Computed values

Ta6Au3N2 in C2/m by r²SCAN, quasi-harmonic to first order => mean linear thermal expansion at 300 K by r2SCAN 8.6 10⁻⁶/K, mean linear thermal expansion from 300 to 1000 K by r2SCAN 9.2 10⁻⁶/K, mean Grüneisen parameter at 300 K by r2SCAN 2.30, thermal pressure coefficient at 300 K by r2SCAN 5.58 MPa/K
Ag3AuIn2S6O24 in P-1 by r²SCAN, quasi-harmonic to first order => mean linear thermal expansion at 300 K by r2SCAN 14.8 10⁻⁶/K, mean linear thermal expansion from 300 to 1000 K by r2SCAN 15.4 10⁻⁶/K, mean Grüneisen parameter at 300 K by r2SCAN 0.51, thermal pressure coefficient at 300 K by r2SCAN 1.05 MPa/K
Nb3N5 in Cmcm by r²SCAN, quasi-harmonic to first order => mean linear thermal expansion at 300 K by r2SCAN 5.3 10⁻⁶/K, mean linear thermal expansion from 300 to 1000 K by r2SCAN 6.4 10⁻⁶/K, mean Grüneisen parameter at 300 K by r2SCAN 1.54, thermal pressure coefficient at 300 K by r2SCAN 3.61 MPa/K
B1 niobium monocarbide by r²SCAN, quasi-harmonic to first order => mean linear thermal expansion at 300 K by r2SCAN 6.7 10⁻⁶/K, mean linear thermal expansion from 300 to 1000 K by r2SCAN 7.9 10⁻⁶/K, mean Grüneisen parameter at 300 K by r2SCAN 2.21, thermal pressure coefficient at 300 K by r2SCAN 6.16 MPa/K; vs measured: linear thermal expansion coefficient = 6.84 10⁻⁶/K (face-centred cubic)
Au2Mo3N2 in P63/mmc by r²SCAN, quasi-harmonic to first order => mean linear thermal expansion at 300 K by r2SCAN 9.0 10⁻⁶/K, mean linear thermal expansion from 300 to 1000 K by r2SCAN 9.8 10⁻⁶/K, mean Grüneisen parameter at 300 K by r2SCAN 2.31, thermal pressure coefficient at 300 K by r2SCAN 6.51 MPa/K, thermal expansion along a at 300 K by r2SCAN 8.8 10⁻⁶/K, thermal expansion along b at 300 K by r2SCAN 8.8 10⁻⁶/K
Ru4CdPb3O14 in R-3m by r²SCAN, quasi-harmonic to first order => mean linear thermal expansion at 300 K by r2SCAN 9.2 10⁻⁶/K, mean linear thermal expansion from 300 to 1000 K by r2SCAN 10.4 10⁻⁶/K, mean Grüneisen parameter at 300 K by r2SCAN 1.53, thermal pressure coefficient at 300 K by r2SCAN 4.19 MPa/K